Simulation summary

With r²SCAN+rVV10, we obtain for CoAg2I4 (space group P-42m) (spin spiral, turn angle 120°) a total magnetic moment per atom of 0.00 μB per atom.